{"formula": "AsGa₆P₂Sb₃", "sg": "P3m1", "xc": "r²SCAN", "volume [Å³ per atom]": 24.9}
{"formula": "LaSeO", "sg": "Cmce", "xc": "HSE06", "volume [Å³ per atom]": 20.8}